Calculated properties

Q: What does PBE give for WSTe (R3m) (remark: doubtful: it includes the strain energy of another functional's geometry)?
A: The formation energy is -0.37 eV/atom.

Task: estimate the r2SCAN result for HfCo2Si2 (I4/mmm).
Answer: density of states within about 0.2 eV of the Fermi level 0.427 states/eV per atom

Q: What does PBE+D3(BJ) give for Mg5Zn2O7 (P-1)?
A: The theoretical widest gap near the Fermi level is 2.686 eV and the theoretical gap between filled and empty levels is 2.686 eV.

Task: estimate the PBE result for RuSeTe (Pmn21) (remark: doubtful).
Answer: mean electronic relative permittivity 20.28 and long-wavelength refractive index (mean over directions) 4.503